Calculated properties

[LDA] Ti2NbMo3 (space group Amm2, no. 38), (0 1 0) facet, 4.4 Å thick: work function Φ = 4.09 eV
[PET-OMat-S (machine-learned potential)] Cd3ZnSe3Te (space group Cm, no. 8): softest optical mode frequency at q = 0 (negative if unstable) = 30.86 1/cm
[HSE12] BiAs3S6 (space group P21/m): theoretical smallest direct gap = 1.747 eV, hole effective mass (harmonic mean over directions) = 0.825 m_e
[EAM (force field)] Pt8Cu3Ag (space group P-4m2, no. 115): maximum zone-centre vibrational frequency of the computational cell = 236.1 1/cm
[N12] WO3 (space group Cc, no. 9) (remark: doubtful): heat of formation = -2.11 eV/atom; vs experimental value: WO3 (P21/c): formation enthalpy -200.84 kcal/mol (298 K, yellow form)
[rVV10] InAl3Te2S2 (space group Cm, no. 8): cell volume per atom = 27.9 Å3/atom
[LDA] Fe4CoGa2 (space group R-3m), (0001) surface, 11.6 Å film: magnetic moment per atom = 1.22 μB/atom
[r2SCAN] Co6Pd (space group R-3m, no. 166), (11-20) facet, 3.8 Å thick: work function Φ = 4.34 eV
[HSE06] Pt2Pd4GeSi2 (space group P1, no. 1), neutral germanium on the silicon site (site 2 of 2), 27-atom host supercell: density of states within about 0.4 eV of the Fermi energy = 0.167 states/eV per atom
[HSEsol] SrCd2PbTe4 (space group P2/m, no. 10): theoretical band gap = 0.33 eV
[SCAN+rVV10] Nb2Ti3C5 (space group C2/m, no. 12), neutral hydrogen in an interstitial position, 30-atom host supercell: density of states within about 0.4 eV of the Fermi energy = 0.278 states/eV per atom
[vdW-DF-cx] LaAg9Zn3 (space group P-1, no. 2), neutral vacant zinc site (next to 10 Ag), 26-atom host supercell: density of states within about 0.4 eV of the Fermi energy = 0.393 states/eV per atom
[HSE06] SrMgZn (space group P4/nmm, no. 129), (1 0 1) facet, 7.9 Å thick: density of states within about 0.2 eV of the Fermi energy = 0.606 states/eV per atom
[r2SCAN] Ti4Ta4C7N (space group I-42m), middle pair: shortest N–N distance = 4.335 angstrom
[HSE06] RhBi2 (space group P21/c, no. 14), (0 0 1) facet, 6.2 Å thick: theoretical band gap = 0.00 eV; vs experimental value: bulk RhBi2 (phase not stated): band gap 0 eV (a metal, no gap)
[r²SCAN+D3(BJ)-ATM+SOC] cubic BaNbO3, lanthanum-for-niobium substitution, substituted fraction x = 1/7 (remark: doubtful: it includes the strain energy of another functional's geometry): substitution energy = -0.68 eV